Li2BaTa2O7 (space group I4/mmm), -0.75% uniaxial strain along [110]
functional: DFT (r2SCAN)
a: 3.982 Å
c-axis lattice parameter: 18.20 Å
D_calc: 7.195 g cm⁻³
average nearest-neighbor distance: 2.044 Å
shortest bond length from Ta to its first coordination sphere: 1.865 Å
largest Ta–ligand distance in the first coordination shell: 2.167 Å

CdGa2Te4 (space group I-4), lattice fixed to that of CdIn2Te4
functional: DFT (PBE)
remark: doubtful
εs: 13.9

TaSiC2 (space group P3m1)
functional: PET-OMat-S (machine-learned potential)
ΔEf: 0.00 eV per atom

CaNiVO4 (space group Pmmn)
functional: PBE+U
a: 6.010 Å
unit cell dimension b: 11.12 Å
c-axis lattice parameter: 5.122 Å

ordered Sn0.2Si0.8C (space group R3m), +3% [11-20] uniaxial strain
functional: DFT-LDA
electron effective mass: 0.36 m_e

wurtzite SiGe (space group P63mc), +3% biaxial strain in the (0001) plane
functional: DFT (r2SCAN)
remark: doubtful: the gap is so narrow that the bands may be inverted
harmonic average of the effective mass of holes over crystal directions: 0.152 m_e

moncheite (PtTe2)
functional: DFT-LDA
electronic density of states near the Fermi level (within about 0.2 eV): 0.428 states/eV per atom
Fermi velocity averaged over the Fermi surface: 5.528 10⁵ m/s

sulvanite-type Cu3TaSe4
functional: WC
computed smallest direct gap: 2.002 eV